We ran r²SCAN on the C1 Mo1 Ti1 (100) surface in I-4m2 (slab thickness = 4.2 Å) and found that its density of states within about 0.2 eV of the Fermi energy is 0.628 states/eV per atom.